First-principles data

With DFT-PBE, we obtain for NaSrIn₃P₄ (space group No. 215) a bulk elastic modulus of 44 GPa.

With Stillinger-Weber (force field), we obtain for Cd4HgTe5 (space group R3m) a bulk elastic modulus of 43 GPa.

Calculations on In2SeS (space group P-6m2) with PBE+D3(BJ) yield a bulk elastic modulus of 30 GPa.

With DFT-PBE, we obtain for Cs₄InVP₄ (space group No. 23) a bulk elastic modulus of 17 GPa.

With PET-OMat-S (machine-learned potential), we obtain for Li2InSb (space group P4/mmm) a bulk elastic modulus of 37 GPa.

Calculations on Ca₃Au₈ (space group No. 229) with MACE-MPA-0 (machine-learned potential) yield a bulk elastic modulus of 42 GPa.

With DFT-PBE, we obtain for wurtzite GaSb (space group P63mc) a bulk elastic modulus of 46 GPa. In experiments on GaSb (F-43m), the bulk modulus is 56 GPa (polycrystal, 298 K).

With PET-OMat-S (machine-learned potential), we obtain for In₂Ga₃AlN₆ (space group No. 8) a bulk elastic modulus of 149 GPa.

With GFN1-xTB (tight binding), we obtain for SiSn (space group Pm-3m) a bulk elastic modulus of 158 GPa.

With DFT-r2SCAN, we obtain for SnGe (space group P63mc) a bulk elastic modulus of 55 GPa.

With SevenNet-l3i5 (machine-learned potential), we obtain for LaLuAl2O6 (space group Fm-3m) a bulk elastic modulus of 200 GPa.

Calculations on RbAgF₃ (space group No. 221) with DFT (LDA) yield a bulk elastic modulus of 82 GPa.